First-principles data

According to r²SCAN, a (11-22) slab of OSb3Zr5 in P63/mcm has a γ_surf of 0.96 J/m².

According to r2SCAN+U, the (0001) surface of V3MoO6 in R3 has a γ_surf of 1.51 J/m².